First-principles data

Within HSE06, TiAuZnSn (Pmmm) is found to have a calculated band gap of 0.00 eV. Within LAK, rhombohedral aluminum carbide is found to have a calculated smallest direct gap of 2.637 eV. SnVAsO6 (P312, No. 149) was studied in r2SCAN+rVV10 (remark: not the ground state), where its net magnetic moment equals 0.22 μB per atom. CoRh3Se8 (R-3m, No. 166) was studied in r2SCAN+rVV10, where its density of states within about 0.4 eV of the Fermi level equals 0.649 states/eV per atom, its elastic constant C11 equals 103.7 GPa, its elastic constant C12 equals 63.38 GPa, its elastic constant C13 equals 29.07 GPa, its elastic constant C33 equals 70.15 GPa and its elastic constant C44 equals 0.24 GPa. Within GFN1-xTB (tight binding), BGaAl3As5 (Imm2, No. 44) (remark: without LO-TO splitting) is found to have a highest zone-center phonon frequency of 534 cm⁻¹. Within LDA, Sn6O (P-31m, No. 162) is found to have a lowest optical phonon at the zone centre (negative if imaginary) of -157.3 cm⁻¹. Ca3MgO (Pm-3m, No. 221) was studied in r2SCAN, where its volume equals 24.5 Å³ per atom. ZrTaSi (P-62m, No. 189) was studied in MACE-MPA-0 (machine-learned potential), where its lowest optical phonon at the zone centre (negative if imaginary) equals 106.6 cm⁻¹. In2BP3 (I-4m2, No. 119) (-3.6% (001) biaxial strain) was studied in PBEsol, where its energy relative to the unstrained cell equals 22.72 meV/atom and its mean in-plane stress, positive in tension equals -5.236 GPa. cadmoselite (cadmium selenide) was studied in PBEsol+D3(BJ), where its calculated smallest direct gap equals 0.562 eV. In the lab, it shows a band gap of 1.8 eV (hexagonal). nitrogen (P63/mmc, No. 194) (at 1 GPa) was studied in HSE06+D3 (remark: doubtful: two programs disagree under rVV10), where its lattice constant c equals 7.152 Å, its shortest distance from N to its first shell of neighbours equals 1.102 Å, its longest distance from N to its first shell of neighbours equals 1.102 Å and its change in volume equals -14.32 %. As measured, N2 (hexagonal, P63/mmc) at ambient pressure has a = 4.03, c = 6.59 Å (39 K). Hf3S (R-3c, No. 167) (at the lattice parameters of Ti3S) was studied in r2SCAN, where its calculated band gap equals 0.00 eV. Within HSE06+D3(BJ), MgTaVO2F8 (Cm) is found to have a formation energy of -3.07 eV per atom. NiAu8 (I4/mmm, No. 139) was studied in r2SCAN, where its lowest optical phonon at the zone centre (negative if imaginary) equals 54.86 cm⁻¹. Ga4P2AsSb (I-4, No. 82) (at the lattice parameters of Al4P2AsSb) was studied in r2SCAN, where its calculated band gap equals 1.05 eV. Ti2Cu3Ga (P4/mmm, No. 123) was studied in rVV10, where its calculated band gap equals 0.00 eV. Within SevenNet-l3i5+D3(BJ) (machine-learned potential), BeTe (P-3m1) is found to have a volume of 21.9 Å³ per atom. SrMg5P4 (P-3m1, No. 164) was studied in optB88-vdW, where its elastic constant C13 equals 30.71 GPa, its elastic constant C33 equals 103.6 GPa, its elastic constant C44 equals 38.18 GPa, its Poisson's ratio (Hill average) equals 0.258, its longitudinal speed of sound in a polycrystal equals 6.478 km/s and its transverse speed of sound in a polycrystal equals 3.699 km/s. Within PET-OMAD-S+D3(BJ) (machine-learned potential), Sr2GeI6 (R-3m, No. 166) is found to have an elastic constant C44 of 8.78 GPa and a Poisson's ratio (Hill average) of 0.295. MnAl (Cmcm) was studied in SCAN+rVV10, where its density of states within about 0.2 eV of the Fermi level equals 0.537 states/eV per atom, its mean Fermi velocity equals 4.950 10⁵ m/s, its spin polarisation near the Fermi level equals -36.05 % and its largest spin moment on one atom equals 3.264 μB. Experiment gives MnAl (τ, P4/mmm) an ordered moment of 1.94 μB (for Mn). Ca3Sn (Pm-3m, No. 221) was studied in HISS, where its volume equals 31.8 Å³ per atom. Co2GaBiO6 (R3) was studied in PBEsol (remark: not the ground state), where its bulk modulus equals 164 GPa. Within MACE-MPA-0 (machine-learned potential), Pb7Se2Te5 (C2/m) (remark: without LO-TO splitting) is found to have a highest zone-center phonon frequency of 140 cm⁻¹. TaFe4Pd (F-43m) was studied in MACE-MPA-0 (machine-learned potential), where its volume equals 13.1 Å³ per atom.